Crystal & Case & Functional & Remark & Shortest bond length Al-N [Å] & Longest bond length Al-N [Å] & Bond length Al-O (to the adsorbate) [Å] \\
\hline
clean AlN(10$\bar{1}$0) & surface Al atom (bonded to 3 N, and to O of the adsorbate; 0.1 Å above the adsorbate-free surface's top heavy atom) beside intact adsorbed hexafluoroacetylacetone (enol), surface coverage 1.08 nm⁻² & r2SCAN+rVV10 & at best metastable, as a reacted form is lower & 1.86 & 2.01 & 1.79 \\